Computed values

Calculations on Pb4SnS4Se(100) surface (I4mm) (8.5 Å slab) with GGA-PBE yield an ionization potential (IP) of 4.61 eV.

With HSE, we obtain for Al2CS(11-20) surface (R3m) (8.6 Å slab) an ionization potential (IP) of 5.07 eV.

Calculations on ordered CdS0.5Se0.5(11-20) surface (P3m1) (10.5 Å slab) with LAK yield an ionization potential (IP) of 6.24 eV.

Calculations on LaYO3(11-20) surface (P-3m1) (5.6 Å slab) with GGA-PBE yield an ionization potential (IP) of 3.53 eV.

Calculations on a two-dimensional structure of α-SnO (P4/nmm) (1-layer-thick film) with r²SCAN+D3(BJ) yield an ionization potential (IP) of 5.79 eV. Measurements on SnO (P4/nmm) find an ionisation energy of 4.65 eV (film, p-type, measured in air, photoelectron spectroscopy in air).

With PBE+D3(BJ), we obtain for B2 CsCl(110) surface (11.5 Å slab) an ionization potential (IP) of 5.42 eV. Experimentally, CsCl (Pm-3m) has an ionisation energy of 7.71 eV (photoelectric threshold).

With GGA-PBE, we obtain for the (100) surface of MgZnO2 (C2/m) (6.4 Å film) an ionization potential (IP) of 5.19 eV.

Calculations on a two-dimensional structure of Zr2TiSnN4Cl4 (Fmm2) (number of layers: 3) with r²SCAN+D3(BJ) (remark: doubtful) yield an ionization potential (IP) of 6.82 eV.